Simulation summary

Calculations on rhombohedral Ca3HgCl8 (R-3m) with r²SCAN+rVV10 yield an E_exfol of 10.8 meV/Å^2, an energy cost per atom of exfoliating a layer of 51 meV/atom and a monolayer ionization energy of 8.08 eV.
With r²SCAN+rVV10, we obtain for AgMnP2Se6 (C2) an E_exfol of 17.5 meV/Å^2, an energy cost per atom of exfoliating a layer of 61 meV/atom, a monolayer work function of 5.50 eV and a net magnetic moment of the monolayer of 4 μB per formula unit.
Calculations on BaSrPd (P3m1) with r²SCAN+rVV10 yield an E_exfol of 37.2 meV/Å^2, an energy cost per atom of exfoliating a layer of 213 meV/atom, an interlayer binding energy for an energetically more favourable stacking of 38.1 meV/Å^2, a N(EF) of the monolayer of 0.95 per eV per atom and a vacuum level difference between the two sides of the monolayer of 0.19 eV.
Calculations on tetragonal niobium tetrafluoride (I4/mmm) with r²SCAN+rVV10 yield an E_exfol of 27.9 meV/Å^2, an energy cost per atom of exfoliating a layer of 93 meV/atom, a monolayer ionization energy of 6.22 eV and a monolayer electron affinity of 4.84 eV.
Calculations on Sr2NiCu (P63/mmc) with r²SCAN+rVV10 yield an E_exfol of 47.4 meV/Å^2, an energy cost per atom of exfoliating a layer of 178 meV/atom, an interlayer binding energy for an energetically more favourable stacking of 47.7 meV/Å^2, a N(EF) of the monolayer of 0.66 per eV per atom and a monolayer work function of 2.84 eV.
Calculations on triclinic YPSe3S (P-1) with r²SCAN+rVV10 yield an E_exfol of 14.4 meV/Å^2, an energy cost per atom of exfoliating a layer of 54 meV/atom, a monolayer ionization energy of 6.48 eV and a monolayer electron affinity of 4.40 eV.
With r²SCAN+rVV10, we obtain for trigonal Ge2As2Te5 (P-3m1) an E_exfol of 20.6 meV/Å^2, an energy cost per atom of exfoliating a layer of 34 meV/atom and a monolayer ionization energy of 4.72 eV.
Calculations on monoclinic C2H3CuN4S (P2_1/c) with r²SCAN+rVV10 yield an E_exfol of 20.8 meV/Å^2, an energy cost per atom of exfoliating a layer of 27 meV/atom, a monolayer ionization energy of 3.38 eV and a monolayer electron affinity of 1.19 eV.
With r²SCAN+rVV10, we obtain for NpH2Br (R-3m) an E_exfol of 15.3 meV/Å^2, an energy cost per atom of exfoliating a layer of 25 meV/atom and a monolayer ionization energy of 5.23 eV.
Calculations on rhombohedral Ir(SH)S (R3m) with r²SCAN+rVV10 yield an E_exfol of 38.8 meV/Å^2, an energy cost per atom of exfoliating a layer of 109 meV/atom, an interlayer binding energy for an energetically more favourable stacking of 42.8 meV/Å^2 and a vacuum level difference between the two sides of the monolayer of 3.35 eV.
With r²SCAN+rVV10, we obtain for NiCoP2S6 (C2) an E_exfol of 18.3 meV/Å^2, an energy cost per atom of exfoliating a layer of 54 meV/atom, a monolayer ionization energy of 6.12 eV and a monolayer electron affinity of 4.99 eV.
With r²SCAN+rVV10, we obtain for monoclinic KNbOCl4 (C2) an E_exfol of 13.0 meV/Å^2, an energy cost per atom of exfoliating a layer of 53 meV/atom, a monolayer ionization energy of 8.20 eV and a monolayer electron affinity of 5.37 eV.
With r²SCAN+rVV10, we obtain for Li2PaBr6 (P-31m) an E_exfol of 11.3 meV/Å^2, an energy cost per atom of exfoliating a layer of 51 meV/atom, a monolayer ionization energy of 5.41 eV and a monolayer electron affinity of 4.14 eV.
Calculations on trigonal Bi2Sn2Te2S3 (P-3m1) with r²SCAN+rVV10 yield an E_exfol of 19.0 meV/Å^2, an energy cost per atom of exfoliating a layer of 32 meV/atom and a monolayer ionization energy of 5.04 eV.
With r²SCAN+rVV10, we obtain for orthorhombic tellurium dioxide (Pbca) an E_exfol of 27.7 meV/Å^2, an energy cost per atom of exfoliating a layer of 69 meV/atom, a monolayer ionization energy of 6.19 eV and a monolayer electron affinity of 3.13 eV.
With r²SCAN+rVV10, we obtain for monoclinic Nb2Se3 (C2/m) an E_exfol of 21.3 meV/Å^2, an energy cost per atom of exfoliating a layer of 72 meV/atom, a N(EF) of the monolayer of 0.07 per eV per atom, a monolayer band overlap of 0.04 eV and a monolayer work function of 5.16 eV.
With r²SCAN+rVV10, we obtain for rhombohedral GaSnSe (R-3m) an E_exfol of 15.4 meV/Å^2, an energy cost per atom of exfoliating a layer of 37 meV/atom, an interlayer binding energy for an energetically more favourable stacking of 16.3 meV/Å^2, a N(EF) of the monolayer of 0.11 per eV per atom and a monolayer band overlap of 0.27 eV.
Calculations on PtTi2Te6 (P-31m) with r²SCAN+rVV10 yield an E_exfol of 18.9 meV/Å^2, an energy cost per atom of exfoliating a layer of 79 meV/atom, an interlayer binding energy for an energetically more favourable stacking of 19.8 meV/Å^2, a N(EF) of the monolayer of 0.46 per eV per atom and a monolayer work function of 4.64 eV.
Calculations on orthorhombic CrOF (Pmmn) with r²SCAN+U+rVV10 yield an E_exfol of 26.7 meV/Å^2, an energy cost per atom of exfoliating a layer of 52 meV/atom, a monolayer ionization energy of 7.39 eV, a monolayer electron affinity of 4.92 eV and a net magnetic moment of the monolayer of 3 μB per formula unit.
With r²SCAN+rVV10, we obtain for orthorhombic tin selenide (Pnma) an E_exfol of 32.1 meV/Å^2, an energy cost per atom of exfoliating a layer of 151 meV/atom and a monolayer ionization energy of 4.66 eV.
Calculations on rhombohedral BaCaN (R3m) with r²SCAN+rVV10 yield an E_exfol of 65.0 meV/Å^2, an energy cost per atom of exfoliating a layer of 265 meV/atom, a N(EF) of the monolayer of 1.17 per eV per atom, a vacuum level difference between the two sides of the monolayer of 0.34 eV and a layer thickness d (between outermost atomic centres) of 2.76 Å.
Calculations on tetragonal Cu2CrSe4 (P-42m) with r²SCAN+rVV10 yield an E_exfol of 21.4 meV/Å^2, an energy cost per atom of exfoliating a layer of 88 meV/atom, an interlayer binding energy for an energetically more favourable stacking of 23.3 meV/Å^2 and a monolayer ionization energy of 5.10 eV.
Calculations on rhombohedral Pb3Bi2Po2S4 (R-3m) with r²SCAN+rVV10 yield an E_exfol of 21.6 meV/Å^2, an energy cost per atom of exfoliating a layer of 31 meV/atom and a monolayer ionization energy of 4.95 eV.
Calculations on BaNi (P63/mmc) with r²SCAN+rVV10 yield an E_exfol of 38.8 meV/Å^2, an energy cost per atom of exfoliating a layer of 147 meV/atom, a N(EF) of the monolayer of 0.52 per eV per atom, a monolayer work function of 2.76 eV and a net magnetic moment of the monolayer of 0.71 μB per formula unit.